Calculated properties

With rev-vdW-DF2, we obtain for the band of the bend of OH bonded to Ga and In (the 4th highest in wavenumber of 4 such; one mode per cell) at the reacting site before the step O-H* + MoO2Cl2 → O-MoO2Cl* + HCl on a-InGaZnO4 with 6.9 surface OH sites per nm² (in-plane cell area of 1.2 nm²) (remark: not checked against measurements; one small patch, and a learned potential made the glass; less sure, as it couples to atoms that were held) an IR intensity per cell with the field normal to the surface of 20 km/mol.
Calculations on the band of the Si-O stretch of O bonded to Hf and Si (mixed with the Hf-O stretch of O bonded to Hf and Si; one mode per cell) at the reacting site after the step O-HfCl3* + H → O-HfCl2* + HCl (earlier: HfCl4 binds at O-H and loses Cl as HCl) on α-cristobalite SiO2(101) surface with 4.9 single silanol groups per nm² (in-plane cell area of 1.6 nm²) with DFT (PBEsol) (remark: not checked against measurements; the product may have lower forms) yield an IR intensity per cell with the field normal to the surface of 200 km/mol.
With DFT (PBEsol), we obtain for the band of the Si-O stretch of OH bonded to Si (4 modes per cell) at the reacting site before the step O-H* + Hf(NMe2)4 → O-Hf(NMe2)3* + HNMe2 on (0001) face of beta-Si3N4 carrying 6.0 OH sites and 6.0 NH sites per nm² (in-plane cell area of 1.5 nm²) (remark: not checked against measurements) an IR intensity per cell with the field normal to the surface of 140 km/mol.
With rev-vdW-DF2, we obtain for the band of the rock of CH3 bonded to N (the 3rd highest in wavenumber of 4 such; one mode per cell) at the reacting site before the step NMe2* + H* → HNMe2 (earlier: HNMe2 dissociates at a bond to H) on clean Mo(110) surface (in-plane cell area of 1.1 nm²) (remark: not checked against measurements) an IR intensity per cell with the field normal to the surface of 0.0 km/mol.